Computed values

According to r²SCAN, Sr3Y2Si3 (P4/mbm) has a density of 3.81 g/cm³, an energy above competing phases of 86 meV/atom, a cohesive energy of 3.99 eV/atom and a states at Fermi level of 0.28 per eV per atom.
At the r2SCAN+U, by a search for non-collinear orders level, Cs2SrFe12O20 (Fm-3) shows a net moment with spins free to turn of 0.00 μB per formula unit.
At the r2SCAN+rVV10 level, SnWSe5 (P1) shows a volume of 24.9 Å³/atom.
At the r²SCAN level, NaLi4Sc6Cr3O6(CO3)10 (P1) shows a density of 3.15 g/cm³, an energy above competing phases of 18 meV/atom and a cohesive energy of 6.00 eV/atom.
According to r²SCAN, VCu2Au (P4/mmm) has a calculated band gap of 0.00 eV.
According to r²SCAN, NaLi2TlCd4Co2S8 (P-3m1) has a largest atomic moment of 2.39 μB, a magnetisation of 0.00 T and a lead of parallel spins over the best other order of -54 meV per magnetic atom.
At the r²SCAN level, Fe3GaN4 (I-42m) shows a density of 5.43 g/cm³, an energy above competing phases of 60 meV/atom and a cohesive energy of 4.71 eV/atom.
At the r2SCAN+rVV10 level, K3Nd2Sb3 (C2/m) shows a density of 4.21 g/cm³ and an energy above competing phases of 123 meV/atom.
According to HSE, TaIr12In3B2 (Pn-3m) has a calculated band gap of 0.00 eV.
At the r²SCAN level, W3Sn2 (P-3m1) shows a density of 11.35 g/cm³, an energy above competing phases of 58 meV/atom, a cohesive energy of 6.03 eV/atom and a states at Fermi level of 0.23 per eV per atom.
At the r²SCAN level, CoSi (cobalt monosilicide) (Pnma) shows a largest atomic moment of 0.72 μB, a magnetisation of 0.00 T and a lead of parallel spins over the best other order of -32 meV per magnetic atom.
At the r2SCAN+rVV10 level, NiGaSbS4 (R-3m) shows an energy of formation of -0.51 eV/atom.